Calculated properties

When CdPb₃S₂Se₂ (space group No. 166) is calculated with DFT-r2SCAN, the me* is 0.26 mₑ.